Crystal  Functional  Remark  Standard deviation over sites of the reaction energy of filling the O vacancy (from ½F2, charge +2 when empty and +1 when filled, Fermi level at the conduction band minimum) [eV]
fluorine incorporated in place of oxygen in an amorphous oxide of In, Ga and Zn in the atomic ratio 10:1:1  r2SCAN  a learned potential made the glass; not checked against measurements  0.34